Calculated properties

orthorhombic AlMgB$_4$ [Pbam]
functional: r2SCAN
volume per atom: 9 Å^3/atom